Computed values

Formula  System  Method  Remark  Intrinsic coercive field from the path's steepest slope (forward) [MV/cm]  Intrinsic coercive field from the path's steepest slope (backward) [MV/cm]
wurtzite GaN with Ca on 16.7% of the cation sites and Hf on 16.7% of the cation sites  (0001) film at 0% biaxial strain, one quasi-random Ga32Ca8Hf8N48 cell, uniform polarization reversal through the layered hexagonal structure  DFT-r2SCAN  the same calculation in r2SCAN+rVV10 missed its lab check; real films switch at far lower fields  27.6  28.2
Mg and Ti co-doped wurtzite GaN (8.33% and 8.33% of cation sites, respectively)  (0001) film at 0% biaxial strain, one quasi-random Ga40Mg4Ti4N48 cell, uniform polarization reversal through the layered hexagonal structure  r2SCAN+rVV10  this method missed its lab check; real films switch at far lower fields  36.0  34.6
wurtzite GaN with In on 16.7% of the cation sites  (0001) film at +2% biaxial strain, one quasi-random Ga40In8N48 cell, uniform polarization reversal through the layered hexagonal structure  DFT-PBEsol  the same calculation in r2SCAN+rVV10 missed its lab check; real films switch at far lower fields  35.1  35.1
polar orthorhombic (Pca21) Hf$_{0.5}$Zr$_{0.5}$O$_{2}$ with Sc on 3.12% of the cation sites and P on 3.12% of the cation sites  stress-free, one quasi-random Hf15Zr15ScPO64 cell, uniform polarization reversal through the tetragonal structure  DFT-PBEsol  the same calculation in r2SCAN+rVV10 missed its lab check; the tetragonal structure is distorted; real films switch at far lower fields  44.9  26.5
polar Pca2₁ phase of ZrO$_{2}$ doped with N on 3.12% of anion sites and compensated by vacancies on 1.56% of O sites  (001) film at 0% biaxial strain, Zr32O61N2 cell, uniform polarization reversal with oxygen crossing the cation planes, through Pbcm  DFT (LDA)  the same calculation in r2SCAN+rVV10 missed its lab check; real films switch at far lower fields  17.0  16.4
polar orthorhombic (Pca21) Hf$_{0.5}$Zr$_{0.5}$O$_{2}$ with Ba on 3.12% of the cation sites and W on 3.12% of the cation sites  stress-free, one quasi-random Hf15Zr15BaWO64 cell, uniform polarization reversal with oxygen crossing the cation planes, through Pbcm  DFT (LDA)  the same calculation in r2SCAN+rVV10 missed its lab check; real films switch at far lower fields  15.7  18.8
o-ZrO$_{2}$ (Pca2₁, polar)  (011) film at -2% biaxial strain, uniform polarization reversal through the tetragonal structure  r2SCAN+rVV10  this method missed its lab check; real films switch at far lower fields  10.3  9.9
polar orthorhombic (Pca21) HfO$_{2}$ with Lu on 6.25% of the cation sites and compensating vacancies on 1.56% of the O sites  (001) film at -2% biaxial strain, one quasi-random Hf30Lu2O63 cell, uniform polarization reversal with oxygen crossing the cation planes, through Pbcm  DFT-r2SCAN  the same calculation in r2SCAN+rVV10 missed its lab check; real films switch at far lower fields  21.4  21.3
polar orthorhombic (Pca21) ZrO2 with La on 6.25% of the cation sites and Nb on 6.25% of the cation sites  (001) film at 0% biaxial strain, one quasi-random Zr28La2Nb2O64 cell, uniform polarization reversal with oxygen crossing the cation planes, through Pbcm  r2SCAN+rVV10  this method missed its lab check; real films switch at far lower fields  13.2  12.9
Ca and Ti co-doped wurtzite AlN (8.33% and 8.33% of cation sites, respectively)  (0001) film at -2% biaxial strain, one quasi-random Al40Ca4Ti4N48 cell, uniform polarization reversal through the layered hexagonal structure  DFT-r2SCAN  the same calculation in r2SCAN+rVV10 missed its lab check; real films switch at far lower fields  41.3  39.9
polar orthorhombic (Pca21) HfO$_{2}$ with Sc on 6.25% of the cation sites and compensating vacancies on 1.56% of the O sites  (111) film at -1% biaxial strain, one quasi-random Hf30Sc2O63 cell, uniform polarization reversal through the tetragonal structure  DFT-PBEsol  the same calculation in r2SCAN+rVV10 missed its lab check; real films switch at far lower fields  15.3  13.5
Zn and W co-doped wurtzite AlN (12.5% and 4.17% of cation sites, respectively)  stress-free, one quasi-random Al40Zn6W2N48 cell, uniform polarization reversal through the layered hexagonal structure  DFT (LDA)  the same calculation in r2SCAN+rVV10 missed its lab check; real films switch at far lower fields  20.9  20.9
Mg and Hf co-doped wurtzite AlN (16.7% and 16.7% of cation sites, respectively)  (0001) film at +2% biaxial strain, one quasi-random Al32Mg8Hf8N48 cell, uniform polarization reversal through the layered hexagonal structure  r2SCAN+rVV10  this method missed its lab check; real films switch at far lower fields  15.5  14.9
wurtzite Al0.67Sc0.33N with Y on 16.7% of the cation sites  (0001) film at -3% biaxial strain, one quasi-random Al24Sc16Y8N48 cell, uniform polarization reversal through the layered hexagonal structure  DFT (LDA)  the same calculation in r2SCAN+rVV10 missed its lab check; real films switch at far lower fields  42.0  41.4
O-deficient orthorhombic Pca2_1 HfO$_{2}$ with uncompensated vacancies on 1.56% of the O sites  (001) film at 0% biaxial strain, Hf32O63 cell, uniform polarization reversal through the tetragonal structure  DFT (LDA)  the same calculation in r2SCAN+rVV10 missed its lab check; real films switch at far lower fields  18.9  18.8
Hf$_{0.5}$Zr$_{0.5}$O$_{2}$:Ce (Pca2₁, Ce on 12.5% of cation sites)  (111) film at -2% biaxial strain, one quasi-random Hf14Zr14Ce4O64 cell, uniform polarization reversal with oxygen crossing the cation planes, through Pbcm  DFT-PBEsol  the same calculation in r2SCAN+rVV10 missed its lab check; real films switch at far lower fields  15.4  14.2
polar orthorhombic (Pca21) Hf$_{0.5}$Zr$_{0.5}$O$_{2}$ with Mg on 3.12% of the cation sites and Ta on 6.25% of the cation sites  stress-free, one quasi-random Zr15Hf14Ta2MgO64 cell, uniform polarization reversal with oxygen crossing the cation planes, through Pbcm  r2SCAN+rVV10  this method missed its lab check; real films switch at far lower fields  15.3  15.4
polar orthorhombic (Pca21) HfO2 with Sn on 6.25% of the cation sites  (111) film at 0% biaxial strain, one quasi-random Hf30Sn2O64 cell, uniform polarization reversal with oxygen crossing the cation planes, through Pbcm  DFT-PBEsol  the same calculation in r2SCAN+rVV10 missed its lab check; real films switch at far lower fields  17.5  17.8
polar orthorhombic (Pca21) Hf$_{0.5}$Zr$_{0.5}$O$_{2}$ with Cr on 12.5% of the cation sites and compensating vacancies on 3.12% of the O sites  stress-free, one quasi-random Hf14Zr14Cr4O62 cell, uniform polarization reversal with the polar and spacer layers swapping roles  DFT (LDA)  the same calculation in r2SCAN+rVV10 missed its lab check; real films switch at far lower fields  7.4  5.8
La–Sc co-doped polar o-phase ZrO$_{2}$ (Pca2_1) with La on 6.25% and Sc on 6.25% of cation sites, compensated by vacancies on 3.12% of O sites  stress-free, one quasi-random Zr28La2Sc2O62 cell, uniform polarization reversal with oxygen crossing the cation planes, through Pbcm  r2SCAN+rVV10  this method missed its lab check; a more distorted form of the stress-free polar phase is lower; real films switch at far lower fields  15.2  19.2
Sr and Ge co-doped wurtzite GaN (16.7% and 16.7% of cation sites, respectively)  stress-free, one quasi-random Ga32Sr8Ge8N48 cell, uniform polarization reversal through the layered hexagonal structure  r2SCAN+rVV10  this method missed its lab check; real films switch at far lower fields  50.2  50.0
polar orthorhombic (Pca21) Hf0.5Zr0.5O2 with Mg on 3.12% of the cation sites and W on 3.12% of the cation sites  stress-free, one quasi-random Hf15Zr15MgWO64 cell, uniform polarization reversal with oxygen crossing the cation planes, through Pbcm  DFT (LDA)  the same calculation in r2SCAN+rVV10 missed its lab check; real films switch at far lower fields  16.6  16.7
Mg and Sn co-doped wurtzite AlN (8.33% and 8.33% of cation sites, respectively)  stress-free, one quasi-random Al40Mg4Sn4N48 cell, uniform polarization reversal through the layered hexagonal structure  r2SCAN+rVV10  this method missed its lab check; real films switch at far lower fields  27.5  26.8
zirconium-doped wurtzite Al$_{0.75}$Sc$_{0.25}$N (6.25% of the cation sites) with 2.08% compensating cation vacancies  (0001) film at -2% biaxial strain, one quasi-random Al32Sc12Zr3N48 cell, uniform polarization reversal through the layered hexagonal structure  DFT-PBEsol  the same calculation in r2SCAN+rVV10 missed its lab check; real films switch at far lower fields  24.5  24.4